DFT-PBEsol gives an interstitial In atom in cobalt disilicide (CoSi2) (space group Fm-3m) (remark: not checked against measurements; may not be converged with the cell's size) a formation energy relative to the most stable In site in the extreme Co-rich limit, where a native defect has zero formation energy of 2.78 eV, a formation energy relative to the most stable In site in the extreme Si-rich limit, where a native defect has zero formation energy of 2.35 eV and a formation energy above that of the most favorable In site, for chemical potentials at the middle of their allowed range of 2.57 eV.

RPBE gives In substituting for Si in cobalt monosilicide (CoSi) (space group P2_13) (remark: not checked against measurements) a formation energy relative to the most stable In site in the extreme Co-rich limit, where a native defect has zero formation energy of 0.00 eV, a formation energy relative to the most stable In site in the extreme Si-rich limit, where a native defect has zero formation energy of 0.00 eV and a formation energy above that of the most favorable In site, for chemical potentials at the middle of their allowed range of 0.00 eV.

DFT-PBEsol predicts that In substituting for Ni in nickel monoaluminide (NiAl) (space group Pm-3m) (remark: not checked against measurements) has a formation energy relative to the most stable In site in the extreme Ni-rich limit, where a native defect has zero formation energy of 2.70 eV, a formation energy relative to the most stable In site in the extreme Al-rich limit, where a native defect has zero formation energy of 0.71 eV and a formation energy above that of the most favorable In site, for chemical potentials at the middle of their allowed range of 1.70 eV.

DFT-PBEsol predicts that In substituting for Si in nickel monosilicide (NiSi) (space group Pnma) (remark: not checked against measurements) has a formation energy relative to the most stable In site in the extreme Ni-rich limit, where a native defect has zero formation energy of 0.00 eV, a formation energy relative to the most stable In site in the extreme Si-rich limit, where a native defect has zero formation energy of 0.19 eV and a formation energy above that of the most favorable In site, for chemical potentials at the middle of their allowed range of 0.00 eV.

DFT-PBEsol gives In substituting for Al in scandium trialuminide (Al3Sc) (space group Pm-3m) (remark: not checked against measurements) a formation energy relative to the most stable In site in the extreme Al-rich limit, where a native defect has zero formation energy of 0.00 eV, a formation energy relative to the most stable In site in the extreme Sc-rich limit, where a native defect has zero formation energy of 0.00 eV and a formation energy above that of the most favorable In site, for chemical potentials at the middle of their allowed range of 0.00 eV.

DFT-r2SCAN gives In substituting for Al in ruthenium aluminide (RuAl) (space group Pm-3m) (remark: not checked against measurements) a formation energy relative to the most stable In site in the extreme Ru-rich limit, where a native defect has zero formation energy of 0.00 eV, a formation energy relative to the most stable In site in the extreme Al-rich limit, where a native defect has zero formation energy of 1.11 eV and a formation energy above that of the most favorable In site, for chemical potentials at the middle of their allowed range of 0.16 eV.